DFT results

| Crystal | System | Method | Remark | Result |
|---|---|---|---|---|
| aqueous equilibrium [MoO(OH)3(H2O)] + NO3⁻ + H⁺ ⇌ [MoO(NO3)(OH)2(H2O)2] | ligand, in any protonation state: nitrate | LC-ωPBE-D3(BJ)/SMD//B3LYP-D4 with no outer waters and a literature proton hydration energy | not checked against measurements, and ωB97M-V/SMD's mean absolute error on binding constants is 9.3 log units | log_10 K (25 °C) -0.1 |
| unsupported (001) slab of rutile TiO2 (space group P42/mnm) containing 10 cation layers | 2×2 surface unit cell, area 84 Å², HF adsorbed on both sides, 4 on each | r2SCAN on r2SCAN+rVV10 geometries | not checked against measurements; these methods wrongly put other TiO2 phases below rutile | excess energy over bulk rutile (space group P42/mnm) and isolated HF at 0 K -9.1 meV per cation |
| TiN(111) with a mixed O/OH termination (O:OH = 2:1) filling all sites of the next N layer | N atom (in C12H35HfN4; bonded to 2 C and Hf) of reacted Hf(NEtMe)4 (turned into C12H35HfN4 (with H3 from the slab, on O)), 0.62 nm⁻² coverage | RPBE ΔSCF on r2SCAN+rVV10 geometries | its lab check passed, but had no case like this; an idealized termination; other products may be lower; the hole is probably overscreened in this small cell; a charge-transfer final state, so the main line may lie higher | N 1s binding energy (referenced to the Fermi level, calibrated to one measured line) 399.47 eV; nitrogen 1s core-electron binding energy shift (ΔCEBE) from the same level in the substrate 2.25 eV |
| gallium phosphide (GaP) | magnesium–hydrogen defect pair (Mg_Ga–H_i), charge -1, spin 1/2, about Cs symmetry, nucleus: Mg with 1 H at 2.13 Å and 4 P at 2.44 to 2.49 Å, part of the defect, 3.92 Å from the atom with the most spin | r2SCAN on HSE06 geometries | this charge is never the stable one; the isotropic part lacks core polarization | A_iso(²⁵Mg) -6.76 MHz; anisotropic ²⁵Mg hyperfine coupling constant b (A∥ = a + 2b) -0.54 MHz |